Crystal  Symmetry  Case  Theory  Remark  Result
a-InZnO (In:Zn = 5:1)  -  O atom (bonded to 3 In; to 4 In without the defect; 1.44 Å from the defect) at an O vacancy (charge +2; the missing O was bonded to 4 In; nearest metals In at 2.2 Å, In at 2.2 Å, In at 2.4 Å, In at 2.4 Å and In at 3.0 Å)  DFT-r2SCAN  not checked against measurements; a learned potential made the glass; without the cell's charged background, about 0.2 eV higher per unit of positive charge; with the core hole its sign may differ  initial-state chemical shift of the O 1s binding energy from its mean in the defect-free film -0.06 eV; initial-state oxygen 1s core-electron binding energy minus that of the same atom without the defect -0.08 eV
a Si vacancy near the interface of SiO2 on Si(111)  -  1.9 Å into the Si from interface 1, at a site bonded to 4 Si  TASK  one site in one model; a nearby site is lower; a lower state of another sort isn't counted; the carrier is trapped on other atoms nearby; the same calculation in HSE06 missed its lab check  Fermi energy relative to the Si VBM at which charge states 0 and -2 are equally stable 0.87 eV
a-InZnO (In:Zn = 1:2)  -  O atom (bonded to 3 In and 1 Zn; 3.69 Å from the defect) at interstitial H (charge -1; as a hydroxyl; nearest metals Zn at 2.2 Å, Zn at 2.5 Å, Zn at 2.6 Å, In at 2.8 Å and In at 2.9 Å)  HSE06 on r2SCAN geometries  such values missed their lab check; a learned potential made the glass; it may ionize in a larger cell; metals trap two of the electrons, and in HSE06 such forms are almost never as stable as charge +1  nuclear quadrupole coupling constant C_Q of ¹⁷O 3.80 MHz
a-InGaO (In:Ga = 1:2)  -  Ga atom (bonded to 5 O; 2.32 Å from the defect) at an O vacancy with two H 3.5 and 4.1 Å away (charge 0; as two H on metals; the missing O was bonded to 1 In and 2 Ga; the metals nearest to the vacant site are Ga at 2.0 Å, In at 2.0 Å, Ga at 2.3 Å, In at 3.0 Å and In at 3.5 Å)  DFT-r2SCAN  not checked against measurements; a learned potential made the glass; with the core hole its sign may differ  initial-state chemical shift of the Ga 1s binding energy from its mean in the defect-free film -0.11 eV; initial-state gallium 1s core-electron binding energy minus that of the same atom without the defect -0.21 eV
surface-hydroxylated hexagonal La2O3(0001) with a rearranged, OH-bearing structure, after replacement of 10.0 × 10¹⁴ OH/cm² with Br  -  surface area of 1.20 nm² per cell  r2SCAN+rVV10  a rebuilt layer, which a real surface needn't reach  broken backbonds per supercell 5
V2N  P-31m  vacancy-assisted rhodium migration, on the V sublattice, in a pair with one V vacancy  RPBE on r2SCAN geometries  the same calculation in r2SCAN missed its lab check  Q at fixed vacancy concentration 2.18 eV
rearranged m-ZrO2(001) slab with HBr adsorbed on the bare surface at an areal density of 8.4 nm⁻²  -  reaction HBr(g) → HBr(surface, split or whole), surface area of 1.07 nm² per cell  rev-vdW-DF2//r2SCAN+rVV10  not checked against measurements; a rebuilt layer, which a real surface needn't reach  ΔE_r averaged over coverage from 0 to this value -1.24 eV; mean ΔE_rxn from 5.6 nm⁻² up to this coverage -0.85 eV
the aqueous cleavage of the Si-O bond of Si(CH3)2(OH)-OSiH3 (a cluster model of a low-k organosilicate) by HF with H3O⁺  -  3 further explicit waters, etchant at 1 mol/L, its parts already together, direct path with no adduct  ωB97M-V/SMD//B3LYP-D4  this method missed its lab check  in vacuo electronic energy contribution to the free energy of activation at 25 °C -22.3 kJ mol⁻¹; implicit-solvent correction to the activation free energy at 25 °C 51.8 kJ mol⁻¹; ΔZPVE term in ΔG‡ (25 °C) 2.5 kJ mol⁻¹; ΔH_therm contribution to ΔG‡(25 °C) 3.7 kJ mol⁻¹; contribution of the entropy of activation to ΔG‡ at 25 °C (−TΔS‡) 45.8 kJ mol⁻¹
oxidation of the Si-C bond of Si(OH)2F-CH3 (model cluster, low-k organosilicate) by aqueous PAA  -  multistep oxidation in 1 M etchant with 3 extra explicit solvent waters  ωB97M-V/SMD//B3LYP-D4  this method missed its lab check; in ωB97M-V/SMD it lies below a neighboring minimum, so is no barrier from that side  Gibbs free energy of the first transition state (Si-O bond formation and H transfer) relative to the separated reactants at 25 °C 61.2 kJ mol⁻¹
α-Al2O3(0001) hydroxylated to 15.3 bridging OH/nm²  -  reaction O-Ta(NtBu)(NEt2)2* + H2O → O-Ta(NtBu)(NEt2)(OH)* + HNEt2 (co-reactant's ligand exchange; following O-H* + Ta(NtBu)(NEt2)3 → O-Ta(NtBu)(NEt2)2* + HNEt2; the grafted Ta is bonded to one O and two OH of the surface), in-plane supercell area of 1.37 nm²  RPBE//r2SCAN+rVV10  not checked against measurements  reaction energy from separated reactants to separated products -1.48 eV; E_rxn at the preferred site among those considered (non-interacting reactants to non-interacting products) -1.79 eV; reaction energy from isolated reactants to adsorbed products (before desorption) 0.32 eV
RuO2  P42/mnm  rutile-type structure, uniaxial tension along [100], other stresses relaxed  DFT-r2SCAN  run without spin, though a magnetic state lies lower at the highest stress; past the first instability in r2SCAN  smallest Christoffel matrix eigenvalue ρv² over all directions at 17.5% tensile strain 61.4 GPa; smallest Christoffel matrix eigenvalue ρv² over all directions at 20% tensile strain 55.7 GPa; smallest Christoffel matrix eigenvalue ρv² over all directions at 22.5% tensile strain 51.0 GPa; smallest Christoffel matrix eigenvalue ρv² over all directions at 25% tensile strain 38.3 GPa
thermal ALD of Ni on Ni(111) from Ni[CH3C(NCH3)2]2, then O3  -  doses: 10 Pa for 2 s then 100 Pa for 10 s, with 5 s purges, Me-amd: N,N'-dimethylacetamidinate  a mean-field microkinetic model on r2SCAN+rVV10//rev-vdW-DF2 (worse than guessing on published processes)  this model missed its lab check; the growth of metal is probably false, as such processes give oxides; the model has no sink for the precursor's carbon, so any that stays limits growth; saturation is unsure, as dense layers rebuild the surface  T_min of the ALD window (scan range 50–400 °C) 300 °C
single P atom adsorbed on clean TiN(111) with Ti as the outermost layer  -  -  transition-state theory on RPBE with rev-vdW-DF2's prefactor  the same calculation in r2SCAN+rVV10 missed its lab check on barriers; the program warned about an electronic state; the slab's magnetism may be an artefact  Γ_hop per path in the easiest direction at 25 °C 2e+09 s⁻¹; Γ_hop per path in the easiest direction at 100 °C 1e+10 s⁻¹; Γ_hop per path in the easiest direction at 250 °C 6.7e+10 s⁻¹; Γ_hop per path in the easiest direction at 400 °C 1.9e+11 s⁻¹
a-GaZnO (Ga:Zn = 5:1)  -  O atom (bonded to 3 Ga and 1 Zn; to 2 Ga and 1 Zn without the defect; 2.65 Å from the defect) at an O vacancy (charge 0; the missing O was bonded to 3 Ga; nearest metals Ga at 1.3 Å, Ga at 1.4 Å, Ga at 3.0 Å, Ga at 3.2 Å and Ga at 3.5 Å)  LAK on r2SCAN geometries  such values missed their lab check; a learned potential made the glass; includes a lasting rearrangement of the glass  nuclear quadrupole coupling constant C_Q of ¹⁷O 1.89 MHz
amorphous In-Ga-Zn oxide (In:Ga:Zn = 3:1:1)  -  O atom (bonded to 3 In and 1 Zn; 2.67 Å from the defect) at an O vacancy (charge 0; the missing O was bonded to 3 In and 1 Zn; nearest metals In at 1.8 Å, In at 2.1 Å, Zn at 2.4 Å, In at 2.4 Å and Ga at 2.9 Å)  HSE06 on r2SCAN geometries  such values missed their lab check; a learned potential made the glass  nuclear quadrupole coupling constant C_Q of ¹⁷O 1.77 MHz
clean Cu(100)  -  ordered monolayer of the sulfonic acid C6H6O3S (R-SO3H → RSO3* + ½ H2, R = phenyl)  BEEF-vdW on rev-vdW-DF2 geometries  not checked against measurements; a small difference, which magnifies errors  energy change per molecule added on taking the packing density from 3.94 to 4.51 per nm² (negative if energy is released) -0.4 eV; energy change per molecule added on taking the packing density from 4.51 to 5.26 per nm² (negative if energy is released) 2.3 eV
Ir(acac)(CO)2_ad → Ir(CH3C(O)CC(CH3)O)(CO)2_ad + H_ad on iridium (111) bearing 11.2 preadsorbed Al per nm²  -  1.61 nm² cell, acac: acetylacetonate  r2SCAN+rVV10//rev-vdW-DF2  the same calculation in rev-vdW-DF2 missed its lab check on clean surfaces' barriers; the barrier may be far too high, as the path may not begin at the reactant's lowest pose; the surface itself rearranges; the search may have missed a lower arrangement of the layer; the barrier may be too low, as DFT didn't follow the whole path; it binds differently on the clean surface  E_TS(covered) − E_TS(clean), both relative to the gas phase -0.53 eV
gaseous VO(OH)  -  name: hydroxooxovanadium  binary-encounter-Bethe (BEB) theory on G0W0 levels//ωB97X-D3(BJ)  not checked against measurements  maximum total EI cross section 8.07 Å²; energy of the electron-impact ionisation cross-section maximum 90 eV
clean Rh(111)  -  C atom (in C4CrO4; bonded to O and Cr) of reacted Cr(CO)6 (split into C4CrO4 (on Rh) and 2 × CO (on Rh)), 1.01 nm⁻² coverage  r2SCAN ΔSCF on r2SCAN+rVV10 geometries  not checked against measurements; other products may be lower  C 1s BE shift (adsorbate-free surface WF added, ref. C bound to O and Cr in Cr(CO)6 gas) -3.12 eV; initial-state part of the C 1s shift (relative to C bonded to O and Cr in gaseous Cr(CO)6, after adding the adsorbate-free surface's work function) -0.39 eV; final-state (screening) part of the C 1s shift (relative to C bonded to O and Cr in gaseous Cr(CO)6, after adding the adsorbate-free surface's work function) -2.73 eV
a-InGaO (In:Ga = 1:1)  -  In atom (bonded to 3 O and 1 H; to 5 O without the defect; 1.85 Å from the defect) at an O vacancy holding one H (charge -1; as H on metal; the missing O was bonded to 1 In and 2 Ga; nearest metals Ga at 1.7 Å, In at 2.0 Å, Ga at 3.0 Å, Ga at 3.5 Å and Ga at 3.5 Å)  LAK on r2SCAN geometries  such values missed their lab check, which had only other elements; a learned potential made the glass; it may ionize in a larger cell; metals trap two of the electrons, and in HSE06 such forms are almost never as stable as charge +1; includes a lasting rearrangement of the glass  QCC C_Q for In-115 -202 MHz
fivefold-coordinated site on ScF3(100)  -  reaction Sc* + 3 F* + CH3SH(g) → Sc vacancy + ScF2(SCH3)(g) + HF(g) at a top Sc atom (originally bonded to 5 F), surface area of 1.62 nm² per cell  ωB97M-V//r2SCAN+rVV10  r2SCAN+rVV10 missed its lab check on which materials etch; includes a rearrangement of the surface; the vacancy's form may be peculiar to r2SCAN+rVV10  net reaction energy per atom removed 6.41 eV
wurtzite GaN  P63mc  Sc on Ga's site next to interstitial N, charge +1, spin 1, about Cs symmetry, nucleus: Ga with 4 N at 1.95 to 1.96 Å, 3.62 Å from the atom with the most spin  DD-PBE0 on HSE06 geometries  -  ⁶⁹Ga quadrupole coupling constant 1.66 MHz; site spin magnetisation (Voronoi-cell integration) 0.000 electrons
gaseous Pt(OH)2  -  name: dihydroxoplatinum  binary-encounter-Bethe (BEB) theory on G0W0 levels//ωB97X-D3(BJ)  not checked against measurements; a ground state's spin is unsure  electron-impact TICS at 10 eV 0.0111 Å²; electron-impact TICS at 12 eV 0.512 Å²; electron-impact TICS at 15 eV 1.86 Å²; electron-impact TICS at 20 eV 4.16 Å²; electron-impact TICS at 30 eV 7.30 Å²; electron-impact TICS at 50 eV 10.0 Å²
monoclinic (P21/c) Hf0.5Zr0.5O2 with Y on 6.25% of the cation sites and W on 3.12% of the cation sites  -  stress-free, one quasi-random Zr15Hf14Y2WO64 cell  DFT-r2SCAN  not checked against measurements  shortest axis of the pseudocubic unit cell 5.148 Å; middle pseudocubic lattice parameter 5.213 Å; longest pseudocubic lattice parameter 5.326 Å
Ca-substituted wurtzite AlN, 6.25% on cation sites, with 2.08% of N sites vacant to compensate  -  unstressed, one Al45Ca3N47 SQS, uniform polarity inversion across the flat-layer hexagonal state  DFT-r2SCAN  not checked against measurements  switching barrier E_b 196.3 meV per formula unit; energy of the polarization-reversed state with respect to the starting state, for a fixed dopant arrangement -3.8 meV per formula unit; half of the polarisation reversal 2P_s along the c-axis 124.4 μC cm⁻²
gas-phase silylation Ni(dmap)2 + SiH2Cl2 → Ni(SiHCl2)(dmap) + Hdmap  -  Hdmap: 1-dimethylamino-2-propanol, dmap: 1-dimethylamino-2-propoxide  r2SCAN-D4//ωB97X-D3(BJ) (ωB97X-V for some structures)  not checked against measurements  H(TS) − H(separated reactants) at 298 K for triplet step 1 of 2 48.7 kJ mol⁻¹
MgZn3Se4  P-43m  As on Se's site, an ordered alloy  G₀W₀@r2SCAN + r2SCAN relaxation energies  the host's gap may be too narrow; not converged with the cell's size; not checked against measurements  (0/-) defect level above the top of the valence band 1.16 eV
first transition state in the aqueous cleavage of the B-N bond of B(NH2)2-NHB(NH2)2 (a cluster model of boron nitride) by HF  -  3 further explicit waters, etchant at 1 mol/L, associative path; at this point: B-F forms  B3LYP-D4/C-PCM  -  interatomic distance r(B-N) for the bond to the departing group 1.440 Å; magnitude of the unstable-mode frequency 218 cm⁻¹; interatomic distance r(B-F) for the developing bond 2.030 Å; ∠(incoming group···central atom–leaving group) 102 °
cassiterite (SnO2)  -  niobium–zinc defect pair (Nb_Sn–Zn_Sn), charge +1, spin 1, about C1 symmetry, nucleus: Nb with 6 O at 1.83 to 2.10 Å, part of the defect, 4.89 Å from the atom with the most spin  r2SCAN on HSE06 geometries  not checked against measurements; the sign means little, as η is near 1  ⁹³Nb quadrupolar coupling constant (C_Q) -42.6 MHz
atomic C on the stepped Ru(10-15) surface  -  1.0 C atoms/nm², most stable site  rev-vdW-DF2  -  smallest of the three carbon vibration frequencies in the rigid-lattice approximation 342 cm⁻¹; middle of the three vibrational frequencies of C (host atoms fixed) 470 cm⁻¹; C vib. freq. (fixed host, max. of 3 modes) 499 cm⁻¹
a-GaZnO (Ga:Zn = 1:5)  -  O atom (bonded to 1 Ga and 2 Zn at 1.83 to 2.01 Å), no defects, quench #5  HSE06 on r2SCAN geometries  such values missed their lab check; a learned potential made the glass  nuclear quadrupole coupling constant C_Q of ¹⁷O 3.00 MHz
molybdenite (MoS2)  P63/mmc  oxygen–selenium defect pair (O_S–Se_S), 2H polytype, at the measured lattice, charge 0, atom: Mo with 1 O at 2.06 Å, 4 S at 2.39 to 2.41 Å and 1 Se at 2.52 Å, 2.1 Å from the defect  PBEsol ΔSCF on r2SCAN geometries  such values missed their lab check, which had only other elements  binding-energy shift of the Mo 3d photoemission peak from its position in the defect-free material 0.16 eV